a-SiO2 with an OH site density of 4.1 sites/nm², reaction [C2H2N3]* + MoO2Cl2 → Cl* + [C2H2N3]MoO2Cl at a full inhibitor layer of 1,2,4-triazole (bound by triazole + OH* → C2H2N3* + H2O; 3.4 per nm²), 1.45 nm² supercell by rev-vdW-DF2//r2SCAN+rVV10 (remark: not checked against measurements; from a constrained structure, not a true saddle; one patch of a glass that a learned potential made; the slab has a lower form) -> apparent barrier (transition state vs. separated reactants) 0.75 eV, barrier height measured from the adsorbed state 1.70 eV
clean Ru(0001) surface, reaction HfCp(NMe2)3 → Hf(C5H5)(NMe2)2* + NMe2* (HfCp(NMe2)3 = (cyclopentadienyl)tris(dimethylamido)hafnium) at a full inhibitor layer of ethanol (bound by EtOH → C2H5O* + ½ H2; 5.7 per nm²), less one molecule per cell,, 1.57 nm² supercell by rev-vdW-DF2//r2SCAN+rVV10 (remark: not checked against measurements; an unconfirmed saddle; the inhibitors move aside, over an unknown barrier) -> apparent barrier (transition state vs. separated reactants) 1.06 eV, barrier height measured from the adsorbed state 1.65 eV, shift of the transition-state energy by the inhibitor, inhibited less uninhibited surface, each at its best site 2.84 eV
a-Al2O3 with an OH site density of 7.2 sites/nm², reaction O-H* + Ru(tmm)(CO)3 → O-Ru(CO)3(tmm·H)* (Ru(tmm)(CO)3 = tricarbonyl(trimethylenemethane)ruthenium) at a full inhibitor layer of ethanol (bound by EtOH + OH* → C2H5O* + H2O; 5.4 per nm²), less one molecule per cell,, 1.11 nm² supercell by r2SCAN+rVV10 (remark: not checked against measurements; one patch of a glass that a learned potential made; the slab has a lower form) -> apparent barrier (transition state vs. separated reactants) 2.24 eV, barrier height measured from the adsorbed state 2.99 eV, shift of the transition-state energy by the inhibitor, inhibited less uninhibited surface, each at its best site 1.77 eV, ΔE_rxn (separated reactants → adsorbed products) 1.64 eV
NH2/NH-terminated amorphous Si3N4 (4.3 NH2/nm², 4.3 NH/nm²), reaction N-H* + HfCl4 → N-HfCl3* + HCl at a full inhibitor layer of trichloro(propyl)silane (bound by Si(nPr)Cl3 + H* → SiC3H7Cl2* + HCl; 2.6 per nm²), less one molecule per cell,, 1.16 nm² supercell by r2SCAN+rVV10 (remark: not checked against measurements; an unconfirmed saddle; its edge-sharing tetrahedra may be unusually reactive; one patch of a glass that a learned potential made; the slab has a lower form) -> apparent barrier (transition state vs. separated reactants) 1.03 eV, barrier height measured from the adsorbed state 1.57 eV, shift of the transition-state energy by the inhibitor, inhibited less uninhibited surface, each at its best site 2.32 eV
a-TiO2 with an OH site density of 4.1 sites/nm², reaction [C5H7O2]* + Ru(tmm)(CO)3 → [C5H7O2]Ru(tmm)(CO)2* + CO (Ru(tmm)(CO)3 = tricarbonyl(trimethylenemethane)ruthenium) at a full inhibitor layer of acetylacetone (enol) (bound by Hacac + OH* → C5H7O2* + H2O; 2.0 per nm²), 1.46 nm² supercell by optB88-vdW//r2SCAN+rVV10 (remark: not checked against measurements; one patch of a glass that a learned potential made) -> apparent barrier (transition state vs. separated reactants) 0.73 eV, barrier height measured from the adsorbed state 1.77 eV, ΔE_rxn (separated reactants → adsorbed products) 0.60 eV, ΔEr for non-interacting reactants going to non-interacting products 0.84 eV
clean W(110) surface, reaction HfCp(NMe2)3 → Hf(C5H5)(NMe2)2* + NMe2* (HfCp(NMe2)3 = (cyclopentadienyl)tris(dimethylamido)hafnium) at a full inhibitor layer of ethanol (bound by EtOH → C2H5O* + ½ H2; 6.7 per nm²), 1.48 nm² supercell by r2SCAN+rVV10 (remark: not checked against measurements; from a constrained structure, not a true saddle; the inhibitors move aside, over an unknown barrier) -> apparent barrier (transition state vs. separated reactants) 4.43 eV, barrier height measured from the adsorbed state 5.20 eV, shift of the transition-state energy by the inhibitor, inhibited less uninhibited surface, each at its best site 7.40 eV
a-HfO2 with an OH site density of 6.7 sites/nm², reaction O-H* + HfCl4 → O-HfCl3* + HCl at a full inhibitor layer of ethanol (bound by EtOH + OH* → C2H5O* + H2O; 5.9 per nm²), 1.19 nm² supercell by rev-vdW-DF2//r2SCAN+rVV10 (remark: not checked against measurements; one patch of a glass that a learned potential made) -> apparent barrier (transition state vs. separated reactants) 1.16 eV, barrier height measured from the adsorbed state 1.64 eV, shift of the transition-state energy by the inhibitor, inhibited less uninhibited surface, each at its best site 2.47 eV, ΔE_rxn (separated reactants → adsorbed products) -0.19 eV, ΔEr for non-interacting reactants going to non-interacting products 0.39 eV
bare Cu(111), reaction Zr(NMe2)4 → C8H23N4Zr* + H* (by C-H scission; Zr(NMe2)4 = tetrakis(dimethylamido)zirconium) at a full inhibitor layer of butanethiol (bound by BuSH → C4H9S* + ½ H2; 6.1 per nm²), less one molecule per cell,, 1.48 nm² cell by optB88-vdW//r2SCAN+rVV10 (remark: not checked against measurements) -> apparent barrier (transition state vs. separated reactants) 1.65 eV, barrier height measured from the adsorbed state 2.56 eV, shift of the transition-state energy by the inhibitor, inhibited less uninhibited surface, each at its best site 2.51 eV